Calculated properties

crystal, symmetry, functional, result
CsNaO, P4/nmm, r2SCAN+rVV10, mh (∥ ab) 3.1 m0; hole effective mass along c 31 m0
Ag2Br7Rb2Tl, "I4/mmm, No. 139", r2SCAN+rVV10, distance between the nearest silver and bromine atoms 2.65 Å; distance between the nearest rubidium and bromine atoms 3.38 Å; distance between the nearest thallium and bromine atoms 3.62 Å
CaMnCmTiO6, Pc, r2SCAN+U, n(Ti 3d) per atom summed over filled states 1.9; occupied Ti 3d band centre relative to the VBM -4.56 eV; n(O 2p) per atom summed over filled states 5.0; occupied O 2p band centre relative to the VBM -3.69 eV
AgO6OsSr2, "P-1, No. 2", r2SCAN meta-GGA, enthalpy of formation -1.86 eV atom⁻¹
Bi4La2Rh, "P-4m2, No. 115", r2SCAN+rVV10, CIELAB lightness L* 72; CIE 1976 a* coordinate 10; yellowness (b*) 8; colour coordinate C* (CIELAB) 13
IrNi3P4Y2, "P-4m2, No. 115", r2SCAN meta-GGA, shear modulus μ 58.6 GPa; Young's modulus E 157 GPa; negative ratio of transverse to axial strain 0.34; volumetric mass density 7.60 g/cc; bulk modulus of elasticity 164 GPa; universal anisotropy factor AU 1.1
SnTa2Zr, "Cmcm, No. 63", r2SCAN meta-GGA, density of states at the Fermi energy including spin-orbit interaction 0.61 per eV per atom
Hf3N2O3, "Cmcm, No. 63", r2SCAN meta-GGA, n(Hf 5d) per atom summed over filled states 1.8; occupied Hf 5d band centre relative to the VBM -3.44 eV; n(O 2p) per atom summed over filled states 4.9; occupied O 2p band centre relative to the VBM -3.51 eV; n(N 2p) per atom summed over filled states 4.2; occupied N 2p band centre relative to the VBM -1.81 eV
Ni2FeGa, Fm-3m, r2SCAN meta-GGA, plasma energy ħω_p 6.45 eV; rms band velocity at the Fermi level 4.38 ×10⁵ m/s; product of electrical resistivity ρ and carrier mean free path λ 6.89 ×10⁻¹⁶ Ω m²; degree of spin polarization of the current 64 %
C10H26O6P2Sn, P-1, r2SCAN+rVV10, ∂Eg/∂p 11.7 meV/GPa; theoretical derivative of the band gap with respect to ln V -0.12 eV; theoretical derivative of the smallest direct gap with respect to ln V 0.50 eV; bulk modulus of elasticity 10.4 GPa
Ba(PF6)F, P-1, r2SCAN meta-GGA, elastic tensor component C24 -4.7 GPa; elastic tensor component C25 -0.8 GPa; elastic tensor component C26 2.6 GPa; elastic tensor component C34 -2.9 GPa; elastic tensor component C35 -5.4 GPa; elastic tensor component C36 1.2 GPa
Fr2AmF6, P-3m1, r2SCAN meta-GGA, ΔE_hull 0.0 meV/atom; volumetric mass density 6.82 g/cc; ΔEf with SOC -3.391 eV atom⁻¹
C9H13N3O5, "P21, No. 4", HSE06 hybrid DFT, theoretical band gap 5.69 eV
C20H24N4O6, P-1, HSE06 hybrid DFT, theoretical minimum vertical gap between the valence and conduction bands 4.43 eV; theoretical energy gap including spin-orbit interaction 4.36 eV
IrMgSn2, "Cmcm, No. 63", r2SCAN meta-GGA, density of states at the Fermi energy including spin-orbit interaction 0.28 per eV per atom
Co2Se4V, "Cm, No. 8", r2SCAN meta-GGA, bulk modulus 83 GPa
Au3Yb5, "I4/mcm, No. 140", r2SCAN meta-GGA, "plasma energy ħω_p 2.21 eV; rms band velocity at the Fermi level 2.36 ×10⁵ m/s; product of electrical resistivity ρ and carrier mean free path λ 26.3 ×10⁻¹⁶ Ω m²; ħω_p,min 2.01 eV; maximum plasma energy ħω_p 2.30 eV; ρλ along the most favorable axis 24.5 ×10⁻¹⁶ Ω m²"
BiMnO(PO4), P-1, r2SCAN+U, average manganese spin moment with its induced spin polarisation included 5 μ_B
Tl2BiAsTe4, P2/m, r2SCAN+rVV10, distance between the nearest arsenic and tellurium atoms 2.95 Å; distance between the nearest bismuth and tellurium atoms 3.12 Å; distance between the nearest thallium and tellurium atoms 3.30 Å
Co3MnO16P4, "Pm, No. 6", r2SCAN+U, net magnetic moment μ 0.00 μB per atom
AmMnSe3, "Cmcm, No. 63", r2SCAN meta-GGA, Vzz(Mn) 0.89 ×10²¹ V/m²; manganese electric field gradient (EFG) asymmetry parameter 0.21; absolute value of eQV_zz/h at the manganese nucleus 7.08 MHz; maximum manganese nuclear quadrupole resonance (NQR) frequency 2.11 MHz
AsCl6HgK, "P312, No. 149", r2SCAN+rVV10, CBM effective mass 1.00 m0
FeMg3Rh4, "Pmmm, No. 47", r2SCAN meta-GGA, (ρλ)_max (worst transport axis) 44.8 ×10⁻¹⁶ Ω m²
Ni3Si4Zr2, "Cmce, No. 64", r2SCAN meta-GGA, bulk modulus 184 GPa